First-principles data

| compound | system | method | mean distance to the nearest neighbour [Å] | height between the outermost atoms [Å] | lattice constant a [Å] | mean distance from the Ge site to its 6 nearest neighbours [Å] |
|---|---|---|---|---|---|---|
| GeSSe | two-dimensional (2D) nanosheet | PBE | 2.494 | 2.913 | 3.538 | 2.509 |